{"formula": "BaAg", "sg": "Pnma", "xc": "RPBE", "remark": "+4.02 eV and +4.41 eV on other faces", "adsorption energy of C less that of CO by RPBE [eV]": 4.29}